First-principles data

Na₂LiSb₃S₆ [No. 10]
functional: PET-MAD-S 1.6 (machine-learned potential)
arithmetic mean of the Voigt and Reuss shear moduli: 33.14 GPa
VRH Young's modulus: 84.23 GPa
VRH Poisson's ratio: 0.271
longitudinal wave speed c_L in a polycrystal: 5.102 km/s
isotropic aggregate V_S: 2.860 km/s
Debye temperature from elastic wave velocities: 344.3 K

GeSn₃ [No. 10]
functional: DFT-LDA
arithmetic mean of the Voigt and Reuss shear moduli: 25.12 GPa
VRH Young's modulus: 64.38 GPa
VRH Poisson's ratio: 0.281
H_V (empirical estimate): 3.793 GPa
longitudinal wave speed c_L in a polycrystal: 3.784 km/s
isotropic aggregate V_S: 2.087 km/s

PtPbSeTe [No. 123]
functional: PET-OMAD-S (machine-learned potential)
arithmetic mean of the Voigt and Reuss shear moduli: 25.54 GPa
VRH Young's modulus: 69.51 GPa
second-order elastic constant C11: 136.3 GPa
second-order elastic constant C12: 109.7 GPa
second-order elastic constant C13: 20.22 GPa
second-order elastic constant C33: 180.0 GPa

GaSc₂N₃ [No. 139]
functional: r2SCAN meta-GGA
arithmetic mean of the Voigt and Reuss shear moduli: 146.5 GPa
VRH Young's modulus: 356.9 GPa
second-order elastic constant C11: 423.0 GPa
second-order elastic constant C12: 61.60 GPa
second-order elastic constant C13: 140.8 GPa

HfZr2SiO8 [I-4]
functional: MACE-MPA-0+D3(BJ) (machine-learned potential)
arithmetic mean of the Voigt and Reuss shear moduli: 32.06 GPa
VRH Young's modulus: 91.61 GPa
second-order elastic constant C11: 330.6 GPa
second-order elastic constant C12: 223.3 GPa
second-order elastic constant C13: 129.1 GPa
second-order elastic constant C33: 320.1 GPa

Sc2InYN4 [P4/mmm]
functional: DFT (PBEsol)
arithmetic mean of the Voigt and Reuss shear moduli: 125.4 GPa
VRH Young's modulus: 308.1 GPa
second-order elastic constant C11: 360.5 GPa
second-order elastic constant C12: 81.56 GPa
second-order elastic constant C13: 117.0 GPa

TaWAl₂N₄ [No. 156]
functional: PET-MAD-S 1.6 (machine-learned potential)
arithmetic mean of the Voigt and Reuss shear moduli: 120.3 GPa
VRH Young's modulus: 309.2 GPa
second-order elastic constant C11: 398.9 GPa
second-order elastic constant C12: 159.5 GPa
second-order elastic constant C13: 124.3 GPa
second-order elastic constant C33: 562.3 GPa

MoCoAl₂ [No. 123]
functional: MACE-MPA-0 (machine-learned potential)
arithmetic mean of the Voigt and Reuss shear moduli: 67.73 GPa
VRH Young's modulus: 179.6 GPa
second-order elastic constant C11: 254.4 GPa
second-order elastic constant C12: 133.8 GPa
second-order elastic constant C13: 143.4 GPa
second-order elastic constant C33: 202.4 GPa

Cd₆Se₃TeS₂ [No. 3]
functional: Stillinger-Weber (force field)
arithmetic mean of the Voigt and Reuss shear moduli: 19.06 GPa
VRH Young's modulus: 51.38 GPa
VRH Poisson's ratio: 0.348
longitudinal wave speed c_L in a polycrystal: 3.773 km/s
isotropic aggregate V_S: 1.823 km/s
Debye temperature from elastic wave velocities: 204.3 K

PdRu₃SiGe₃ [No. 6]
functional: SevenNet-0 (machine-learned potential)
arithmetic mean of the Voigt and Reuss shear moduli: 35.33 GPa
VRH Young's modulus: 97.51 GPa

LaAuCoGe₂ [No. 119]
functional: PET-OMat-S (machine-learned potential)
arithmetic mean of the Voigt and Reuss shear moduli: 48.86 GPa
VRH Young's modulus: 125.7 GPa
second-order elastic constant C11: 158.0 GPa
second-order elastic constant C12: 58.39 GPa
second-order elastic constant C13: 72.40 GPa
second-order elastic constant C33: 159.2 GPa

LiBi [No. 123]
functional: SevenNet-0 (machine-learned potential)
arithmetic mean of the Voigt and Reuss shear moduli: 8.79 GPa
VRH Young's modulus: 24.26 GPa
second-order elastic constant C11: 62.86 GPa
second-order elastic constant C12: 42.48 GPa
second-order elastic constant C13: 20.49 GPa
second-order elastic constant C33: 35.38 GPa